First-principles data

Ni4N (Pm-3m) was studied in r²SCAN, where its reflectance (450 nm) equals 35 %, its reflectance (550 nm) equals 38 %, its reflectance (633 nm) equals 50 % and its reflectance (650 nm) equals 51 %.